Computed values

r2SCAN shifted to the HSE06 gap gives InCdYS4 [#74] a refractive index at 589 nm for light polarized along a of 2.61, a RI at 589 nm (along b) of 2.66 and a n (E ∥ c, λ = 589 nm) of 2.61.

hybrid DFT (HSE06) predicts that V3O5F [Pm] has a computed smallest direct band-gap energy Eg,dir of 1.09 eV.

r2SCAN+rVV10 gives NpNaH2Cl8 [#2] a C45 of 0.3 GPa, a C46 of 0.8 GPa and a C56 of 0.0 GPa.

DFT (r2SCAN) predicts that Ga3ZnNb12 [#47] has a R(450 nm) of 54 %, a R(550 nm) of 59 %, a R(633 nm) of 62 % and a R(650 nm) of 61 %.

hybrid DFT (HSE06) predicts that Pa2O4Te [R-3m] has a computed bandgap energy of 0.58 eV.

DFT (r2SCAN) gives Ga3Rh2La3 [#189] a R(450 nm) of 47 %, a R(550 nm) of 57 %, a R(633 nm) of 58 % and a R(650 nm) of 59 %.

DFT (r2SCAN) predicts that GaW5Ta6 [#71] has an interband ε2 at 0.5 eV of 76, an interband ε2 at 0.75 eV of 54, an interband ε2 at 1 eV of 38, an interband ε2 at 1.25 eV of 37, an interband ε2 at 1.5 eV of 33 and an interband ε2 at 2 eV of 27.

hybrid DFT (HSE06) gives CrAgO4 [#14] a largest sphere-integrated Ag moment magnitude of 0.50 μ_B.

r2SCAN+rVV10 gives Rb3CeY2S6 [C2/m] a VB1–VB2 splitting in the spin channel of the VBM of 2.00 eV and an energy offset to the valence-band maximum of the other spin channel of 1.97 eV.

DFT (r2SCAN) gives Sn2V3Ti3 [#155] a tin 5p occupation number per atom of 3.3 and a DOS-weighted average of E − EF over occupied Sn 5p states of -3.27 eV.

DFT (r2SCAN) predicts that IrZr6P2 [#189] has a ΔEf of -0.98 eV atom⁻¹.

r2SCAN+rVV10 gives Bi4AgLa2 [#115] a computed bandgap energy of 0.00 eV.